Simulation summary

Compound & System & Method & Remark & Result \\
\hline
bare Ru(0001) slab & Cl atom (bonded to 3 Ru of the surface) of reacted BCl3 (split into BCl2 (on Ru) and Cl (on Ru)), adsorbate coverage of 0.99 per nm² & r2SCAN ΔSCF on r2SCAN+rVV10 geometries & its lab check passed, but had no case like this; other products may be lower & Fermi-referenced Cl 2p3/2 XPS binding energy calibrated to a single measured peak 198.80 eV \\
OH-terminated α-cristobalite SiO$_{2}$(101) bearing 4.9 single Si–OH groups per square nanometer & Cl atom (in Cl4Ta; bonded to Ta) of the adsorbed product of the step O-H* + TaCl5 → O-TaCl4* + HCl, adsorbate coverage of 0.61 per nm² & HSE06 ΔSCF on r2SCAN+rVV10 geometries & its lab check passed, but had no case like this; the product may have lower forms & Cl 2p3/2 XPS binding energy referred to the vacuum level of the surface before adsorption and calibrated to a single measured peak 205.44 eV \\
amorphous InGaZnO4 with 6.9 OH per nm² & Cl atom (bonded to Mo) of intact adsorbed MoO2Cl2, coverage 0.86 per nm² & PBEsol ΔSCF on r2SCAN+rVV10 geometries & its lab check passed, but had no case like this; one small patch, and a learned potential made the glass; the surface is metastable, as it has a lower form; partly dissociated, with a bond stretched by over 18%; at best metastable, as a reacted form is lower; a bond of the surface opens & Cl 2p3/2 XPS binding energy referred to the vacuum level of the surface before adsorption and calibrated to a single measured peak 203.47 eV \\
Mo(110), with half a layer of O in threefold hollows (2×1) & Cl atom (in Cl4Si2; bonded to Si; one of 4 alike) of reacted Si2Cl6 (split into Cl4Si2 (on O) and 2 × Cl (on Mo)), coverage 0.89 per nm² & r2SCAN ΔSCF on r2SCAN+rVV10 geometries & its lab check passed, but had no case like this; other products may be lower & Fermi-referenced Cl 2p3/2 XPS binding energy calibrated to a single measured peak 200.04 eV \\
bare Co(0001) & Cl atom (in Cl4Mo; bonded to Mo, and to 3 Co of the surface) of reacted MoCl5 (split into Cl4Mo (on Co) and Cl (on Co)), coverage 1.19 per nm² & PBEsol ΔSCF on r2SCAN+rVV10 geometries & its lab check passed, but had no case like this; other products may be lower & Fermi-referenced Cl 2p3/2 XPS binding energy calibrated to a single measured peak 199.03 eV \\
hydroxylated α-Al$_{2}$O$_{3}$(0001) surface with 15.3 bridging OH groups per nm² & Cl atom (in Cl2HSi; bonded to Si; accepting an H bond from O; one of 2 alike) of the adsorbed product of the step O-H* + SiHCl3 → O-SiHCl2* + HCl, adsorbate coverage of 0.73 per nm² & PBEsol ΔSCF on r2SCAN+rVV10 geometries & its lab check passed, but had no case like this; the product may have lower forms & Cl 2p3/2 XPS binding energy referred to the vacuum level of the surface before adsorption and calibrated to a single measured peak 204.08 eV \\
clean ($\bar{1}$11)-oriented monoclinic ZrO$_{2}$ surface & Cl atom (bonded to 2 Zr of the surface) of reacted AlCl3 (split into AlCl2 (on O and Zr) and Cl (on Zr)), adsorbate coverage of 0.75 per nm² & r2SCAN ΔSCF on r2SCAN+rVV10 geometries & its lab check passed, but had no case like this; other products may be lower & Cl 2p3/2 XPS binding energy referred to the vacuum level of the surface before adsorption and calibrated to a single measured peak 203.26 eV \\
Ir(111) with one fcc-bound O atom per four top-layer Ir atoms (2×2 periodicity) & Cl atom (bonded to Al, and to Ir of the surface) of intact adsorbed AlMe2Cl, adsorbate coverage of 0.98 per nm² & PBEsol ΔSCF on r2SCAN+rVV10 geometries & its lab check passed, but had no case like this; at best metastable, as a reacted form is lower & Fermi-referenced Cl 2p3/2 XPS binding energy calibrated to a single measured peak 198.26 eV \\
uncovered (111) face of In$_{2}$O$_{3}$ in its bixbyite form & Cl atom (in Cl3Hf; bonded to Hf; Cl-Hf 2.37 Å) of the adsorbed product of the step HfCl4 → HfCl3* + Cl*, adsorbate coverage of 0.56 per nm² & r2SCAN ΔSCF on r2SCAN+rVV10 geometries & its lab check passed, but had no case like this; the product may have lower forms & Cl 2p3/2 XPS binding energy referred to the vacuum level of the surface before adsorption and calibrated to a single measured peak 203.06 eV \\
(0001) surface of β-Si$_{3}$N$_{4}$ with NH$_{2}$ and NH coverages of 6.0 and 6.0 nm⁻² & Cl atom (bonded to Si; one of 2 alike) of intact adsorbed SiCl4, adsorbate coverage of 0.67 per nm² & PBEsol ΔSCF on r2SCAN+rVV10 geometries & its lab check passed, but had no case like this & Cl 2p3/2 XPS binding energy referred to the vacuum level of the surface before adsorption and calibrated to a single measured peak 203.59 eV \\
hydroxylated m-HfO$_{2}$($\bar{1}$11) with terminal and bridging OH coverages of 2.3 and 2.3 nm⁻² & Cl atom (in ClOS; bonded to S, and to Hf of the surface) of reacted SOCl2 (split into ClOS (on Hf and O) and Cl (on Hf)), adsorbate coverage of 0.76 per nm² & PBEsol ΔSCF on r2SCAN+rVV10 geometries & its lab check passed, but had no case like this; other products may be lower & Cl 2p3/2 XPS binding energy referred to the vacuum level of the surface before adsorption and calibrated to a single measured peak 204.22 eV \\
Si(100)-(2×1), with one Cl on each dimer atom & Cl atom (in CH3AlCl; bonded to Al) of reacted AlMe2Cl (split into CH3AlCl2 (with Cl from the slab, with no bond to the surface) and CH3 (on Si)), coverage 0.85 per nm² & PBEsol ΔSCF on r2SCAN+rVV10 geometries & its lab check passed, but had no case like this; other products may be lower & Cl 2p3/2 XPS binding energy referred to the vacuum level of the surface before adsorption and calibrated to a single measured peak 204.68 eV \\
clean anatase TiO$_{2}$(101) surface & Cl atom (in Cl2Hf; bonded to Hf, and to Ti of the surface) of the adsorbed product of the step HfCl3* → HfCl2* + Cl* (earlier: HfCl4 dissociates at its bond to Cl), adsorbate coverage of 0.86 per nm² & r2SCAN ΔSCF on r2SCAN+rVV10 geometries & its lab check passed, but had no case like this; the product may have lower forms & Cl 2p3/2 XPS binding energy referred to the vacuum level of the surface before adsorption and calibrated to a single measured peak 204.25 eV \\
bare Al(111) slab & Cl atom (bonded to 2 Al of the surface) of the adsorbed product of the step MoCl4* → MoCl3* + Cl* (earlier: MoCl5 dissociates at its bond to Cl), adsorbate coverage of 0.91 per nm² & r2SCAN ΔSCF on r2SCAN+rVV10 geometries & its lab check passed, but had no case like this; the product may have lower forms & Fermi-referenced Cl 2p3/2 XPS binding energy calibrated to a single measured peak 199.18 eV \\
AlN(0001) with 3/4 ML of F (1 ML = one per top-layer Al atom) & Cl atom (bonded to Hf, and to Al of the surface; one of 2 alike) of intact adsorbed HfCl4, adsorbate coverage of 1.00 per nm² & HSE06 ΔSCF on r2SCAN+rVV10 geometries & its lab check passed, but had no case like this; the slab has an unscreened polarization field; the slab's own field lowers the top's lines by roughly 0.55 eV against the substrate's; a bond of the surface opens & Cl 2p3/2 XPS binding energy referred to the vacuum level of the surface before adsorption and calibrated to a single measured peak 205.67 eV \\
bare W(110) slab & Cl atom (in Cl2Ti; bonded to Ti, and to W of the surface; one of 2 alike) of reacted TiCl4 (split into Cl2Ti (on W) and 2 × Cl (on W)), adsorbate coverage of 0.88 per nm² & PBEsol ΔSCF on r2SCAN+rVV10 geometries & its lab check passed, but had no case like this; other products may be lower & Fermi-referenced Cl 2p3/2 XPS binding energy calibrated to a single measured peak 199.02 eV \\
TiN(111)/o-Hf$_{0.5}$Zr$_{0.5}$O$_{2}$/TiN(111) capacitor with 5.6 excess O atoms/nm² & added Cl atom (bonded to 3 Ti at 2.43 to 2.56 Å and 3 Zr at 2.52 to 3.10 Å; 1.6 Å into the orthorhombic Hf0.5Zr0.5O2 from the electrode's outer plane that the polarization points away from) at Cl on O's site (1.6 Å into the orthorhombic Hf0.5Zr0.5O2 from the electrode's outer plane that the polarization points away from) in a stack & LAK ΔSCF on r2SCAN geometries & atoms' shifts narrowly missed their lab check; one small model of the interface; the oxide has a head-to-head domain wall; the oxide's binding energies are probably too high & XPS binding energy of Cl 2p3/2 with respect to the Fermi level, calibrated to a single experimental line 201.42 eV \\
bare Pnma-NiSi(010) (shortest cell edge along b) & Cl atom (in Cl3Si; bonded to Si, and to Ni of the surface) of reacted SiCl4 (split into Cl3Si (on Ni and Si) and Cl (on Si)), adsorbate coverage of 0.89 per nm² & RPBE ΔSCF on r2SCAN+rVV10 geometries & its lab check passed, but had no case like this; the thin slab distorts; the surface is metastable, as it has a lower form; other products may be lower & Fermi-referenced Cl 2p3/2 XPS binding energy calibrated to a single measured peak 199.51 eV \\
pristine RuAl(110) & Cl atom (bonded to 2 Al and 2 Ru of the surface) of reacted PCl3 (split into P (on Al and Ru) and 3 × Cl (on Al and Ru)), adsorbate coverage of 1.00 per nm² & RPBE ΔSCF on r2SCAN+rVV10 geometries & its lab check passed, but had no case like this; other products may be lower & Fermi-referenced Cl 2p3/2 XPS binding energy calibrated to a single measured peak 198.96 eV \\
bare Rh(111) slab & Cl atom (bonded to 3 Rh of the surface) of reacted AlCl3 (split into AlCl2 (on Rh) and Cl (on Rh)), adsorbate coverage of 1.01 per nm² & RPBE ΔSCF on r2SCAN+rVV10 geometries & its lab check passed, but had no case like this; other products may be lower & Fermi-referenced Cl 2p3/2 XPS binding energy calibrated to a single measured peak 198.81 eV \\
pristine NiAl(110) & Cl atom (in Cl5Si2; bonded to Si; one of 5 alike) of reacted Si2Cl6 (split into Cl5Si2 (on Ni) and Cl (on Al and Ni)), adsorbate coverage of 1.08 per nm² & r2SCAN ΔSCF on r2SCAN+rVV10 geometries & its lab check passed, but had no case like this; other products may be lower & Fermi-referenced Cl 2p3/2 XPS binding energy calibrated to a single measured peak 199.77 eV \\
bare CoSi2(111), ending in a Si-Co-Si trilayer & Cl atom (in Cl5Si2; bonded to Si; one of 5 alike) of reacted Si2Cl6 (split into Cl5Si2 (on Co) and Cl (on Co and Si)), coverage 0.91 per nm² & PBEsol ΔSCF on r2SCAN+rVV10 geometries & its lab check passed, but had no case like this; other products may be lower; a charge-transfer final state, so the main line may lie higher & Fermi-referenced Cl 2p3/2 XPS binding energy calibrated to a single measured peak 199.12 eV \\
bare wurtzite ZnO(10-10) & Cl atom (bonded to 2 Zn of the surface) of the adsorbed product of the step HfCl4 → HfCl3* + Cl*, coverage 0.75 per nm² & r2SCAN ΔSCF on r2SCAN+rVV10 geometries & its lab check passed, but had no case like this; the product may have lower forms & Cl 2p3/2 XPS binding energy referred to the vacuum level of the surface before adsorption and calibrated to a single measured peak 203.55 eV \\